Computed values

Calculations on an unsupported (011) thin film of polar orthorhombic HfO$_2$ (space group Pmn21) with a thickness of 5 metal-atom layers (3.4 × 5.1 × 3.8 Å cell setting, +1.5% equibiaxial strain, adsorbate-free) with r2SCAN+rVV10 (remark: not checked against measurements) yield a layer-averaged cation Bader charge (cation layer 1, numbered from the positive face of the polarisation) of 2.65 e, a layer-averaged cation Bader charge (cation layer 2, numbered from the positive face of the polarisation) of 2.67 e, a layer-averaged cation Bader charge (cation layer 3, numbered from the positive face of the polarisation) of 2.67 e, a layer-averaged cation Bader charge (cation layer 4, numbered from the positive face of the polarisation) of 2.67 e and a layer-averaged cation Bader charge (cation layer 5, numbered from the positive face of the polarisation) of 2.65 e.
Calculations on an M-phase (P21/c) ZrO$_2$ (011) film with 8 layers of metal ions and vacuum on both sides (with 1 × (2 N in place of 3 O) per side per cell, in-plane cell area 38 Å²) with r2SCAN+rVV10 (remark: not checked against measurements) yield a mean cation Bader charge Q$_B$ in cation layer 1 from the surface, averaged over the upper and lower faces of 2.47 e, a mean cation Bader charge Q$_B$ in cation layer 2 from the surface, averaged over the upper and lower faces of 2.56 e, a mean cation Bader charge Q$_B$ in cation layer 3 from the surface, averaged over the upper and lower faces of 2.66 e and a mean cation Bader charge Q$_B$ in cation layer 4 from the surface, averaged over the upper and lower faces of 2.67 e.